Calculated properties

## non-crystalline SiO$_{2}$ with 4.1 surface OH groups per square nanometer, reaction O-H* + SiMe3Cl → O-SiMe3* + HCl (SiMe3Cl = chlorotrimethylsilane), 1.45 nm² surface unit cell, gas-phase pressure of 10 Pa
transition-state theory on rev-vdW-DF2//r2SCAN+rVV10 results
remark: not checked against measurements; one patch of a glass that a learned potential made; the slab has a lower form
Arrhenius activation energy for desorption of the gaseous product at 250 °C: 0.25 eV
decadic logarithm of the rate constant for release of the gaseous product from the surface in s⁻¹ at 250 °C: 13.0